With HSE06, we obtain for La on the Hf site next to Mg on the Hf site in Hf1 O4 Zr1 in Pc (polar orthorhombic phase, Hf and Zr in alternate (001) planes, charge 0, spin 1/2, about C1 symmetry, nucleus: O with 2 Zr at 2.09 to 2.10 Å, 1 O at 2.15 Å and 1 Hf at 2.58 Å, with the most spin) (remark: a lower, rearranged state exists) a p-orbital spin population in the atom's PAW sphere of 0.514 electrons.
Calculations on an O atom (bonded to 2 In and 2 Zn; 3.06 Å from the defect) at interstitial H (charge -1; as a hydroxyl; nearest metals Zn at 2.2 Å, Zn at 2.4 Å, Zn at 2.5 Å, Zn at 2.5 Å and Zn at 2.6 Å) in amorphous In-Zn mixed oxide with a molar In-to-Zn ratio of 1:2 with r2SCAN (remark: not checked against measurements; a learned potential made the glass; it may ionize in a larger cell; metals trap two of the electrons, and in HSE06 such forms are almost never as stable as charge +1; includes a lasting rearrangement of the glass; without the cell's charged background, about 0.2 eV higher per unit of positive charge; with the core hole its sign may differ) yield an initial-state chemical shift of the O 1s binding energy from its mean in the defect-free film of 0.52 eV and an initial-state ΔBE(O 1s) vs. the same atom without the defect of -0.07 eV.